{"formula": "monoclinic hafnia", "sg": "P21/c", "case": "O_i-W_Hf associate, charge +1, spin 1/2, about C1 symmetry, nucleus: Hf with 8 O at 2.02 to 2.48 Å, 2.17 Å from the atom with the most spin", "xc": "PBEsol on HSE06 geometries", "remark": "this charge is never the stable one", "atomic spin population (Voronoi partitioning) [electrons]": -0.010}